Calculated properties

crystal & space group & case & theory & result \\
\hline
BaPb4Se5 & I4/m & (001) surface & r²SCAN+rVV10 & valence band maximum below the vacuum level 4.54 eV \\
HgNbHSe2 & P-6m2 & - & r²SCAN+rVV10 & atomic volume 19.3 A^3/atom \\
Hf3Be2Ge2 & No. 71 & spin-orbit: if heavy & Ziman's formula (on r²SCAN's electron-phonon coupling, with PBEsol's spin-orbit correction) & temperature coefficient of the phonon-limited resistivity at 300 K (r2SCAN, with any spin-orbit correction) 0.387 % per K \\
Ca5La3Cu8O16 & No. 123 & - & r²SCAN+U & volumetric mass density 5.74 g/cm³; formation energy ΔE_cp relative to the most competing phases 71 meV atom⁻¹; DOS at the Fermi level 0.14 per eV per atom \\
PbIn2S4 & Pnma & - & r2SCAN & magnetization M 0.00 μ_B/atom \\
Nb3Tc4In2 & No. 139 & - & PBEsol & ΔH_f -0.15 eV/atom \\
(01-12)-oriented Cs3Mo2N5 surface & No. 167 & - & r2SCAN & valence band maximum below the vacuum level 3.10 eV \\
LiAgS & No. 166 & - & HSE06 & computed electronic band gap 1.86 eV \\
RbAg3Au2 & P6/mmm & (11-20) surface & r2SCAN & surface energy per unit area 0.69 J/m² \\
Rb4NaLu3Ta2O12 & P21212 & - & HSE06, on the structure from r²SCANh, of the electrons alone, at long wavelengths & n (HSE06) 1.763; Δn (HSE06) 0.146 \\
Ti2AlC & R-3m & spin-orbit: if heavy & phonons alone in r²SCAN, at 300 K & ρ_ph(300 K) from r2SCAN with any SOC correction 14.45 μΩ cm; electron MFP at 300 K (r²SCAN, incl. SOC correction if any) 12.9 nm \\
Cu2GaAlSe4 & No. 121 & - & r2SCAN & ΔH_f -0.65 eV/atom \\